Calculated properties

Crystal  Space group  Theory  Average volume per atom [Å³/atom]
BaMg3Te4  P63/mmc  SevenNet-0 (machine-learned potential)  30